First-principles data

r²SCAN+rVV10 gives Sr-doped tetragonal (P42/nmc) HfO₂ with Sr on 3.12% of cation sites and compensating vacancies on 1.56% of O sites (εxx = εyy = +1% referred to the polar phase's (111) plane, this phase's own lowest-energy orientation, one SQS realization, Hf₃₁SrO₆₃) (remark: the tetragonal cell is distorted, and is tetragonal only on average) a CN_eff(Sr) of 7.8, a mean bond distance of Sr to its bonded neighbours of 2.532 angstrom, a CN_eff(Hf) of 6.6, a mean bond distance of Hf to its bonded neighbours of 2.131 angstrom, a CN_eff(O) of 3.3 and a mean bond distance of O to its bonded neighbours of 2.135 angstrom.
r²SCAN+rVV10 gives Sr-doped tetragonal (P42/nmc) ZrO₂ with Sr on 3.12% of cation sites and compensating vacancies on 1.56% of O sites (εxx = εyy = -1% referred to the polar phase's (111) plane, this phase's own lowest-energy orientation, one SQS realization, Zr₃₁SrO₆₃) a CN_eff(Sr) of 6.9, a mean bond distance of Sr to its bonded neighbours of 2.442 angstrom, a CN_eff(Zr) of 6.6, a mean bond distance of Zr to its bonded neighbours of 2.151 angstrom, a CN_eff(O) of 3.3 and a mean bond distance of O to its bonded neighbours of 2.154 angstrom.